Calculated properties

According to GGA-PBEsol, La5As4Bi (I4/mmm) has a bulk elastic modulus of 66 GPa.
According to r2SCAN meta-GGA, Ir2Mo5Ni (P-4m2) has a volume of 14.8 Å3/atom.
At the GGA-PBEsol level, AlInPAs (Pmm2) shows a lowest zone-center optical phonon frequency (negative if imaginary) of 75.76 1/cm.
According to GW (G₀W₀@PBE), PbSrPBr (Pmm2) has a theoretical VBM–CBM gap of 0.98 eV.
According to r2SCAN+SOC, MgYRh2Ga2 (P-3m1) has a volume of 17.6 Å3/atom.
At the PET-OMat-S (machine-learned potential) level, Ga3InCo2Y4 (Cm) (-1.5% uniaxial strain along [010]) shows a volume of 21.3 Å3/atom.
At the GGA-PBEsol level, UFe2In (Fm-3m) (remark: doubtful) shows a volume of 15.7 Å3/atom.
According to DFT-LDA, Co3AgNbTa (R3m) (remark: doubtful: it includes the strain energy of another functional's geometry) has a ΔEf of 0.10 eV/atom.